tetragonal CaGdCo4As4 in P4/mmm, (001)-oriented surface by r²SCAN -> work function 2.0 eV
BaEuF4 in R-3m by r²SCAN -> energy of formation -4.1 eV/atom
monoclinic Si13As9 in C2/m by r²SCAN -> energy of formation -0.1 eV/atom
monoclinic ordered Sn0.3Ge0.5Si0.2O2 in P2, (101)-oriented surface by r²SCAN -> surface energy 1.3 J/m2